Simulation summary

S$_2$Se$_4$Sn$_3$ (No. 164), cell parameters taken from Zr$_3$S$_2$Se$_4$ by DFT-LDA → softest optical mode frequency at q = 0 (negative if unstable) 22.25 cm^-1
AlAsIn$_2$Sb$_2$ (No. 156) by DFT (PBEsol) → softest optical mode frequency at q = 0 (negative if unstable) 31.69 cm^-1, Tr(κ$_L$)/3 at 300 K 9.847 W/(m K), phonon thermal conductivity κ$_{ph}$ in the plane normal to c at 300 K 10.85 W/(m K), κ$_L$,c(300 K) 7.844 W/(m K), κ$_l$,avg (300 K, no isotope scattering) 9.891 W/(m K)
HgI$_4$Pb$_2$ (No. 12) by PET-OMAD-S (machine-learned potential) → softest optical mode frequency at q = 0 (negative if unstable) 17.60 cm^-1
Pb2C (I-4m2) by MACE-MPA-0 (machine-learned potential) → softest optical mode frequency at q = 0 (negative if unstable) 30.36 cm^-1
GeSi$_3$TaW (No. 99), -0.8% (100) biaxial strain by DFT (PBEsol) → softest optical mode frequency at q = 0 (negative if unstable) 137.6 cm^-1
Au2SnSb (R-3m), +1.5% biaxial strain in the (11-20) plane by DFT (PBEsol) → softest optical mode frequency at q = 0 (negative if unstable) 74.24 cm^-1
AuSbSn$_2$ (No. 166) by AM05 → softest optical mode frequency at q = 0 (negative if unstable) 75.07 cm^-1
Mn$_2$Sn (No. 139) by PET-OMat-S (machine-learned potential) → softest optical mode frequency at q = 0 (negative if unstable) 154.7 cm^-1